Within HSE06 with independent particles, Ba<sub>3</sub>LaSb<sub>3</sub> in R3c, #161 (wavelength: 365) is found to have an α<sub>HSE06</sub>(365 nm) of 50.11 per μm and a HSE06 high-frequency dielectric constant in the independent-particle approximation of 10.52.